Calculated properties

Calculations on an isolated pair of neutral O and Mo atoms (lowest electronic state found, classical scattering by the repulsive part of the potential, by centre-of-mass energy) with scalar-relativistic CCSD(T) (remark: not checked against measurements) yield a momentum-transfer cross section (at 100 eV) of 2.49 Å², a momentum-transfer cross section (at 300 eV) of 1.57 Å² and a momentum-transfer cross section (at 1000 eV) of 0.797 Å².

Calculations on the gas-phase oxygen transfer Ru(dmbd)(CO)2 + N2O → RuO(dmbd)(CO)2 + N2 (dmbd: 2,3-dimethylbutadiene) with ωB97X-D3(BJ) yield a Ru-O distance (new bond in the first product) of 1.72 Å, a Ru-O Mayer bond order (new bond in the first product) of 1.65 and a Hirshfeld charge on the Ru in the first product of 0.44 e.

Calculations on an O atom (neighbours Ga at 1.87 Å (which has 4 O), Zn at 2.00 Å (5 O), In at 2.12 Å (5 O)) in amorphous In-Ga-Zn oxide (In:Ga:Zn = 1:3:2) (defect-free, quenched sample 1) with LAK ΔSCF on r2SCAN geometries (remark: not checked against measurements; a learned potential made the glass) yield a core-level O 1s binding-energy shift (relative to its element's mean in the defect-free film) of -0.10 eV.

With DFT (r2SCAN), we obtain for an O atom (bonded to 2 Ga and 1 Zn; 3.70 Å from the defect) at interstitial H (charge +1; as a hydroxyl; nearest metals In at 2.4 Å, Zn at 2.5 Å, Zn at 2.6 Å, In at 2.6 Å and Ga at 2.7 Å) in amorphous InGaZnO4 (remark: such values missed their lab check; a learned potential made the glass) a quadrupole coupling C_Q of ¹⁷O of 4.11 MHz and a field-gradient asymmetry η of 0.51.

With RPBE, we obtain for a single Ru adatom on Cu(111) under 1.5% of biaxial compression (remark: not checked against measurements) a hopping diffusion barrier in the easiest direction of 0.021 eV.

With RPBE//rev-vdW-DF2, we obtain for the HCl(a) → Cl(a) + H(a) dissociation step on the Mo(110) facet (remark: probably too high; no saddle, as the path falls straight to the products) an energy of the proposed path's top above the adsorbed reactant of 0.06 eV and an energy of the proposed path's top relative to the gas-phase reactant of 0.11 eV.

With rev-vdW-DF2, we obtain for the reaction Al(acac)* → Al* + acac* on Al/Rh-terminated RhAl(110) (acac: acetylacetonate) (remark: this method puts whole depositions too far uphill) a reaction energy (each species adsorbed separately) of 1.45 eV.

Calculations on substitutional F on the O site in amorphous In-Zn-O (In:Zn = 5:1) (O site originally coordinated by two Zn (1.87, 1.91 Å) and one In (2.03 Å), Fermi level at the CBM, referenced to ½F2 and ½O2) with HISS (remark: a learned potential made the glass; not checked against measurements; one site in one model) yield a formation energy (charge +1) of -1.66 eV.

With RPBE, we obtain for the Σ3 (55-1)/(117)[1-10] asymmetric tilt grain boundary in fcc Rh (remark: the same calculation in r2SCAN missed its lab check) a grain boundary energy of 0.925 J/m².

Calculations on interstitial Na in 3C-SiC (F-43m) (in the lowest form on its migration path) with DFT (PBEsol) (remark: not checked against measurements) yield a relaxation volume (charge +1, Fermi level at the valence band top) of 14.5 Å³ and a relaxation volume (charge +1, Fermi level at the conduction band bottom) of 13.9 Å³.

Calculations on the intermediate in the aqueous cleavage of the Ge-O bond of GeH3-OH by HCl (3 further explicit waters, etchant at 1 mol/L, its parts already together, associative path; at this point: adduct) with ωB97M-V/SMD//B3LYP-D4 yield a Ge-O Wiberg bond order (bond to the leaving group) of 0.24, an intrinsic atomic orbital charge on the central Ge of 0.66 e, an intrinsic atomic orbital charge on the leaving O of -0.74 e and a Ge-Cl Wiberg bond order (new bond) of 0.59.

Calculations on polar Pca2₁ HfO2 containing Ba on 3.12% of cation sites together with compensating O-site vacancies on 1.56% of O sites (biaxially strained (-1%) (001) film, single Hf31BaO63 SQS, coherent polarization reversal, O-crossing path through Pbcm (cation planes traversed)) with DFT (LDA) (remark: the same calculation in r2SCAN+rVV10 missed its lab check; real films switch at far lower fields) yield an intrinsic coercive field from the path's steepest slope (forward) of 23.5 MV/cm and an intrinsic coercive field from the path's steepest slope (backward) of 20.8 MV/cm.

Calculations on a 5-atom Ag cluster on Al(111) (unreacted with the surface) with DFT (PBEsol) (remark: the same calculation in r2SCAN+rVV10 missed its lab check) yield an energy of the heaped or upright form less the flat-lying form of 0.58 eV.

With ωB97M-V//ωB97X-D3(BJ), we obtain for an intermediate of the gas-phase reaction Hf(CH3O)(MeCp)2(CH3) + cyclo[OSiH2OSiH2] → Hf(OSiH2OSiH2OCH3)(MeCp)2(CH3) (singlet, with both the old and the new bonds; second reactant: a molecular model of a siloxane ring of two Si; surface modeled: silica) (remark: not checked against measurements) an enthalpy at 298 K relative to the separated reactants of -98.9 kJ/mol.

With ωB97M-V//ωB97X-D3(BJ), we obtain for the gas-phase dissociation Ni(dmap)⁺ → Ni + dmap⁺ (rearranged) (dmap: 1-dimethylamino-2-propoxo) (remark: not checked against measurements; the double hybrid and the other functionals disagree) a dissociation energy at 0 K of 2.09 eV.

Calculations on dissociative electron attachment to gas-phase FeF(CO)4 producing FeF(CO)3⁻ and CO with B2GP-PLYP-D3(BJ)//ωB97X-D3(BJ) (remark: not checked against measurements; the double hybrid and the other functionals disagree) yield a thermochemical threshold energy at 0 K of -0.55 eV.

With ωB97M-V//ωB97X-D3(BJ), we obtain for the gas-phase ion-pair formation e⁻ + SbH(NHMe)2 → SbH(NHMe)⁻ + NHMe⁺ (rearranged) + e⁻ (remark: not checked against measurements) a thermochemical threshold energy at 0 K of 7.27 eV.

Calculations on an isolated pair of neutral Be and Si atoms (lowest electronic state found, spin-unrestricted) with scalar-relativistic r2SCAN yield an expectation value of S² (1.2 Å apart) of 2.01, an expectation value of S² (1.3 Å apart) of 2.01, an expectation value of S² (1.4 Å apart) of 2.01, an expectation value of S² (1.5 Å apart) of 2.24, an expectation value of S² (1.6 Å apart) of 2.23 and an expectation value of S² (1.8 Å apart) of 2.22.

Calculations on stepped Ru(10-15) with one Ru atom at a depth of 2.3 Å replaced by Ni with BEEF-vdW on rescaled rev-vdW-DF2 geometries (remark: the same calculation in rev-vdW-DF2 missed its lab check on pure metals) yield a substitution energy (Ni taken from ferromagnetic solid Ni, Ru returned to solid Ru) of 0.29 eV and a segregation energy (from the like site 3.9 Å deep, negative if this site is favored) of -0.06 eV.

With r2SCAN+rVV10, we obtain for the reaction O-H* + Ru(EtCp)(NC4H4) → O-Ru(EtCp)* + pyrrole (Ru(EtCp)(NC4H4) = (ethylcyclopentadienyl)(pyrrolyl)ruthenium) on amorphous Ta2O5 with 4.7 OH/nm² (slab cell with a surface area of 1.27 nm²) (remark: this method missed its lab check on barriers; a lower path may exist; one patch of a glass that a learned potential made; the slab has a lower form) an activation barrier (from the adsorbed state) of 1.23 eV and a transition-state energy (relative to the separated reactants) of -0.72 eV.

With B2GP-PLYP-D3(BJ)//ωB97X-D3(BJ), we obtain for the gas-phase dissociative electron attachment e⁻ + W(CO)5(CNMe) → W(CO)4(CNMe)⁻ + CO (CNMe: methyl isocyanide) (remark: not checked against measurements) a thermochemical threshold energy at 0 K of 0.37 eV.

With HSE06 ΔSCF, we obtain for an O atom (bonded to 1 Ga at 1.88 Å, 2 Zn at 1.98 to 2.07 Å and 1 In at 2.23 Å; 6.5 Å into the amorphous InGa3Zn2O8 from the interface) in a stack of bilayer of a-Al2O3 on top of a-InGa3Zn2O8 (remark: atoms' shifts narrowly missed their lab check; one small model of the interface) a core-level O 1s binding-energy shift (relative to the mean line inside the amorphous InGa3Zn2O8) of 0.63 eV.

Calculations on an unsupported (100) nanosheet comprising 6 cationic layers of orthorhombic Pca21-HfO2 (polar axis c, 1×2 cell, bare, doped with 1 Ti for Hf per 51 Å² cell, dopants in the outermost cation layer) with r2SCAN+rVV10 (remark: not checked against measurements) yield a mean effective coordination number of Ti of 4.2, a mean bond length of Ti of 1.870 Å, a mean Bader charge of Ti of 2.25 e and a mean change in the bond vectors far from the dopants of 0.01 Å.

Calculations on the etch reaction NiF2(s) + Hhfac(g) → NiF(hfac)(g) + HF(g) of NiF2 (bulk) (P42/mnm) with rev-vdW-DF2//r2SCAN+rVV10 (remark: only r2SCAN+rVV10 has a lab check's verdict) yield an overall reaction energy per atom removed of 1.83 eV.

Calculations on a free-standing (111) film of 8 cation layers cut from cubic P-43m HfO2 (bare, held to its symmetry) with r2SCAN+rVV10 (remark: not checked against measurements; keeps its phase only while its symmetry is held) yield a surface energy (mean of both faces) of 1.48 J/m2, an energy relative to the bulk monoclinic (P21/c) phase of 409.0 meV per cation, an energy above the lowest structure found for this film of 19 meV per cation and a magnitude of the difference between its faces' vacuum levels of 0.04 eV.

With ωB97M-V/SMD//B3LYP-D4 with no outer waters, we obtain for aqueous [Mn(C6H4N3)(H2O)5]⁺ (octahedral, sextet, ligand bound by 1 ring N; ligand, in any protonation state: benzotriazole) (remark: a structure keeps a stray imaginary mode) a Wiberg bond order from Mn to the ligand's ring N of 0.20, a lowest Wiberg bond order from Mn to water of 0.14 and a highest Wiberg bond order from Mn to water of 0.16.

With HSE06 on r2SCAN geometries, we obtain for an H atom (neighbours Zn at 1.63 Å (which has 3 O), Zn at 1.69 Å (3 O); nearest O at 2.29 and 2.58 Å) at an O vacancy holding one H (charge -1; as H on metal; the missing O was bonded to 4 Zn; nearest metals Zn at 1.6 Å, Zn at 1.8 Å, Zn at 1.9 Å, Zn at 2.1 Å and Zn at 2.9 Å) in a-Ga-Zn-O (cation ratio Ga:Zn = 1:2) (remark: such values missed their lab check, which had only other elements; a learned potential made the glass; it may ionize in a larger cell; metals trap two of the electrons, and in HSE06 such forms are almost never as stable as charge +1) a quadrupole coupling C_Q of ²H of -0.052 MHz and a field-gradient asymmetry η of 0.76.

With hybrid DFT (HSE06), we obtain for the Σ35 (513)[11-2] symmetric tilt grain boundary in diamond-cubic Si (remark: not checked against measurements) a grain boundary energy of 0.445 J/m².

With transition-state theory on rev-vdW-DF2//r2SCAN+rVV10, we obtain for HfCl4 adsorbed on a full inhibitor layer of trimethoxy(propyl)silane (bound by Si(nPr)(OMe)3 + H* → SiC5H13O2* + CH4O; 2.0 per nm²), less one molecule per cell, on amorphous TiO2 with 4.1 OH per nm² (1.46 nm² cell) (remark: not checked against measurements; one patch of a glass that a learned potential made; with estimated vibrations) a Arrhenius activation energy of molecular desorption (250 °C) of 1.51 eV, a log10 of the rate constant of molecular desorption in s⁻¹ (150 °C) of -0.2, a log10 of the rate constant of molecular desorption in s⁻¹ (250 °C) of 3.3 and a log10 of the rate constant of molecular desorption in s⁻¹ (350 °C) of 5.6.

Calculations on the metal atom (of those within 4 Å) whose 1s level changes most at an O vacancy (charge +2) in non-crystalline In–Ga–Zn oxide with [In]:[Ga]:[Zn] = 5:1:6 with HSE06 on r2SCAN geometries (remark: such values missed their lab check; a learned potential made the glass; some sites include a lasting rearrangement of the glass) yield a size of the quadrupole coupling C_Q of ⁶⁷Zn (mean over 8 sites where that is Zn) of 31.5 MHz, a size of the quadrupole coupling C_Q of ⁶⁷Zn (lowest of 8 sites where that is Zn) of 16.2 MHz, a size of the quadrupole coupling C_Q of ⁶⁷Zn (highest of 8 sites where that is Zn) of 52.0 MHz and a scatter (1σ) of the size of the quadrupole coupling C_Q of ⁶⁷Zn (over 8 sites where that is Zn) of 14.2 MHz.

Calculations on the reaction [C4H7O2]* + HfCl4 → Cl* + [C4H7O2]HfCl3 at a full inhibitor layer of butanoic acid (bound by nPrCOOH + NH2* → C4H7O2* + NH3; 4.3 per nm²) on a-Si3N4 with an areal density of 4.3 per nm² for NH2 and 4.3 per nm² for NH (slab cell with a surface area of 1.16 nm²) with ωB97M-V//r2SCAN+rVV10 (remark: not checked against measurements; its edge-sharing tetrahedra may be unusually reactive; one patch of a glass that a learned potential made; the slab has a lower form) yield a reaction energy (from the separated reactants to the adsorbed products) of 0.31 eV.

Calculations on the gas-phase dissociative ionization e⁻ + iPrNH2 → iPr⁺ + NH2 + 2 e⁻ (parent molecule: isopropylamine) with r2SCAN-D4//ωB97X-D3(BJ) yield a thermochemical threshold energy at 0 K of 10.64 eV.